r²SCAN+rVV10 run on hexagonal Hg2NBr (P63/mmc, hexagonal) finished: volumetric mass density = 7.67 g cm⁻³, decomposition energy (negative if stable) = 391 meV/atom, energy of cohesion = 1.81 eV atom⁻¹
DFT-r2SCAN run on tetragonal YCo2Si2 (I4/mmm, tetragonal) finished: volumetric mass density = 6.05 g cm⁻³, decomposition energy (negative if stable) = -96 meV/atom, energy of cohesion = 5.34 eV atom⁻¹, DOS at E_F = 0.42 per eV per atom